LDA predicts that GaLi₂NaI₄ (I4/mmm, No. 139) has a hole conductivity effective mass (directional harmonic mean) of 0.224 m_0, an isotropic shear modulus μ (Hill approximation) of 12.89 GPa, a Young's modulus (Voigt–Reuss–Hill average) of 32.70 GPa, a second-order elastic constant C11 of 54.03 GPa, a second-order elastic constant C12 of 8.08 GPa and a second-order elastic constant C13 of 8.66 GPa.

LDA predicts that Ag₂GeS₂Te (Cmc2₁, No. 36) has an atomic volume of 23.7 A^3/atom.